{"compound": "individual B atom on a suspended, defect-free hexagonal bilayer SiO2 membrane", "method": "HSE06-D3(BJ) on r²SCAN+rVV10 geometries", "remark": "barely checked against measurements", "BE at the most stable site (vs. gas-phase atom, positive if bound) [eV]": 0.37}
{"compound": "1T-TiS2 monolayer, free-standing, with one top-side S point vacancy and one W atom", "method": "RPBE on r²SCAN+rVV10 geometries", "remark": "the same calculation in r2SCAN+rVV10 missed its lab check", "E_bind at the most favourable binding site, free-atom reference, positive when bound [eV]": 6.03, "most favourable site energy, adatom on the perfect sheet taken as zero [eV]": -0.97}